First-principles data

Within r2SCAN + Kubo-Greenwood on PBEsol geometries, structurally amorphous Ta₇₂Al₁₈N₁₀ (static configuration from a melt quench) (remark: this method missed its lab check on glasses; a learned potential made the glass) is found to have a residual resistivity ρ0 of 173 μΩ-cm. Within LDA + Kubo-Greenwood on PBEsol geometries, randomly distributed substitutional F on Si sites in TiSi₂ in Fddd (6.2 defects per 100 lattice sites, i.e. 9% of the Si sublattice, static lattice, directionally averaged) (remark: many defects may have changed form on relaxing) is found to have a residual resistivity ρ0 of 141 μΩ-cm and a residual resistivity per unit defect concentration of 23 μΩ cm per % of sites. Randomly placed W atoms on Cu sites in Cu in Fm-3m (5.8 per 100 lattice sites, atoms at rest, averaged over directions) was studied in r2SCAN + Kubo-Greenwood on PBEsol geometries, where its residual resistivity ρ0 equals 91.9 μΩ-cm and its residual resistivity per unit defect concentration equals 16 μΩ cm per % of sites. Within PBEsol + Kubo-Greenwood, randomly distributed substitutional Al on Co sites in AlCo in Pm3̄m (6.1 defects per 100 total sites or 12% of Co sites, initial moments parallel, no phonons, isotropic average, spin-up and spin-down conductivities summed) (remark: spin mixing could raise it) is found to have a residual resistivity ρ0 of 73.1 μΩ-cm and a residual resistivity per unit defect concentration of 12 μΩ cm per % of sites. Within r2SCAN + Kubo-Greenwood on PBEsol geometries, amorphous Mo36Si54N10 (melt-quenched, atoms at rest) (remark: this method missed its lab check on glasses; the true value may be far higher, owing to localization; glasses richer in Si come out far too low; quenched so fast that a real film may be bonded otherwise; a learned potential made the glass) is found to have a residual resistivity ρ0 of 342 μΩ-cm. Randomly distributed substitutional Ti on Ta sites in Ta in Im3̄m (25.0 defects per 100 lattice sites, static lattice, directionally averaged) was studied in LDA + Kubo-Greenwood on PBEsol geometries (remark: spin-orbit coupling, which is left out, would probably raise it), where its residual resistivity ρ0 equals 13.2 μΩ-cm and its residual resistivity per unit defect concentration equals 0.53 μΩ cm per % of sites. Within r2SCAN + Kubo-Greenwood on PBEsol geometries, structurally amorphous Ti₆₀B₁₅N₂₅ (static configuration from a melt quench) (remark: this method missed its lab check on glasses; some light atoms bonded to each other; a learned potential made the glass) is found to have a residual resistivity ρ0 of 233 μΩ-cm. Within LDA + Kubo-Greenwood on PBEsol geometries, randomly distributed substitutional Ar on Sc sites in ScAl₃ in Pm3̄m (5.8 defects per 100 lattice sites, i.e. 23% of the Sc sublattice, static lattice, directionally averaged) (remark: over 15% unsure, as the sampled cells differ; many defects may have changed form on relaxing) is found to have a residual resistivity ρ0 of 73.2 μΩ-cm and a residual resistivity per unit defect concentration of 13 μΩ cm per % of sites.